First-principles data

Formula & Symmetry & Functional & Calculated band gap E$_{g}$ [eV] \\
\hline
ZrTaNbN3 & C2/c & r²SCAN & 0.0 \\